Calculated properties

Calculations on the (0001) surface of Co [R-3m] (14.7 Å film) with DFT-LDA (remark: doubtful) yield a spin polarisation of the electronic states near the Fermi level of -67.73 %.
With DFT (PBEsol), we obtain for the (001) surface of FeAl [Imma] (12.2 Å film) a magnetization M of 0.90 Bohr magnetons per atom.
Calculations on Ca substituting for Nd in NdP [Fm-3m] (1 in 16) with DFT (PBEsol) yield a unit-cell parameter a of 5.763 Å, an average distance from the impurity site to the 6 nearest atoms of 2.937 Å and a ΔV_atom/V_atom of -0.601 %.
With BEEF-vdW, we obtain for a (10-10) film of Fe6Co5Ni (about 10 Å thick ({211} on the underlying cubic axes)) a D(E) averaged from about 0.2 eV below to about 0.2 eV above EF of 0.854 states/eV per atom, a spin polarisation of the electronic states near the Fermi level of -65.79 % and a highest spin moment of any atom of 2.907 Bohr magnetons.
Calculations on the (110) surface of MgSc3Ru2 [P4/mmm] (6.8 Å film) with DFT (PBEsol) yield a D(E) averaged from about 0.2 eV below to about 0.2 eV above EF of 0.920 states/eV per atom.
With PET-OMat-S (machine-learned potential), we obtain for Bi substituting for Sb in NpSb [Fm-3m] (1 in 16) a substitution energy E_sub of 0.66 eV.
With HSE06 hybrid DFT, we obtain for a neutral Sb vacancy (next to 4 Sc, 4 Y and 1 Zr) in YSc2ZrSb2 [I4mm] (30-atom cell) a D(E) averaged from about 0.4 eV below to about 0.4 eV above EF of 0.683 states/eV per atom.
Calculations on Ba4CuAu2Zn [Cm, #8] with HSE06 hybrid DFT yield a D(E) averaged from about 0.4 eV below to about 0.4 eV above EF of 0.636 states/eV per atom and an enthalpy of mixing ΔH_mix from the Pmm2 end members Ba4Au3Zn and Ba4Cu3Zn of -1.120 meV atom⁻¹.
Calculations on Y2CuAl3(10-10) surface [P63/mmc, #194] (4.8 Å film) with r2SCAN meta-GGA yield a work function Φ of 3.12 eV.
With r2SCAN meta-GGA, we obtain for a neutral vacant Pt site (Va(Pt)) in Rh3PtGa2 [P2/m, #10] (24-atom cell, from the pure elements) a formation energy of 1.71 eV.
With PBEsol+DMFT, we obtain for a neutral N interstitial in Fe2CoGa [P4/mmm] (32-atom cell) a largest screened d-shell local moment in the paramagnetic phase of 2.069 Bohr magnetons and an instantaneous d-shell moment (maximum over sites) of 2.463 Bohr magnetons.
Calculations on a neutral vacant Y site (Va(Y)) in Y2Sc2In3N7 [C2/m, #12] (42-atom cell, from the pure elements) with r2SCAN+rVV10 yield a formation energy of 9.02 eV.
Calculations on Cd on the Ga site (Cd(Ga)) (site 2 of 2) in α′-gallium(III) sulfide [Cc, #9] (1 in 12) with DFT (PBEsol) yield a substitution energy E_sub of 1.32 eV.
With BEEF-vdW, we obtain for the (101) surface of Mg5IrPd4 [P4/mmm] (9.3 Å film) (remark: doubtful: it includes the strain energy of another functional's geometry) an E_surf of 1.61 J/m^2.
With r2SCAN meta-GGA, we obtain for Li substituting for Ni (site 1 of 2) in TiCoNi6 [P4/mmm] (1 in 24) a D(E) averaged from about 0.4 eV below to about 0.4 eV above EF of 0.769 states/eV per atom, a spin polarisation of the electronic states near the Fermi level of -63.64 %, a net spin magnetic moment per cell of 15.61 Bohr magnetons and a highest spin moment of any atom of 2.163 Bohr magnetons.
Calculations on Cr2TaNbC4 [R-3m] with DFT (PBEsol) yield a unit-cell parameter a of 3.071 Å and a cell length c of 28.63 Å.